Computed values

gaseous HfCl4(thf)⁻, doublet, anion of: tetrachloro(tetrahydrofuran)hafnium by ωB97X-D3(BJ) -> maximum Cl-Hf-O angle 158 degrees
gaseous HfCl4(OH2)⁺, doublet, cation of: aquatetrachlorohafnium by ωB97X-D3(BJ) -> maximum Cl-Hf-O angle 146 degrees